Simulation summary

Calculations on Pb2In5Ca (space group P4/mmm) with r²SCAN yield a formation energy per atom of -0.2 eV per atom.
With r2SCAN+rVV10, we obtain for the (11-20) surface of PrN (space group R3m) (remark: 4f levels left out) a valence band maximum below the vacuum level of 3.1 eV.